{"formula": "trigonal K2AgRhH6", "sg": "#164", "xc": "PET-OMAD-S (machine-learned potential)", "bulk modulus B [GPa]": 25}
{"formula": "orthorhombic Ru3Al5", "sg": "#25", "xc": "PET-MAD-S 1.6 (machine-learned potential)", "bulk modulus B [GPa]": 143}
{"formula": "hexagonal AgPdGa", "sg": "#187", "xc": "DFT-PBEsol", "bulk modulus B [GPa]": 136}
{"formula": "tetragonal Cs2KOI", "sg": "#123", "xc": "PBEsol+D4", "bulk modulus B [GPa]": 19}